DFT results

crystal	space group	functional	result
BiYO₄	P2/c, No. 13	r2SCAN+D3(BJ)	directional harmonic mean hole mass ⟨1/m_h*⟩⁻¹ 2.406 mₑ
Ba₂SeH₂	P3̄m1, No. 164	PBEsol	directional harmonic mean hole mass ⟨1/m_h*⟩⁻¹ 0.634 mₑ; G_H 18.81 GPa; VRH Young's modulus 47.64 GPa; C11 56.52 GPa; C12 19.11 GPa